crystal; space group; functional; Cm spin moment magnitude (with SOC) [Bohr magnetons]; net spin magnetisation including spin-orbit coupling [μB per formula unit]
Cs2NaCmI6; Fm-3m, #225; r²SCAN+rVV10; 6.64; 6.84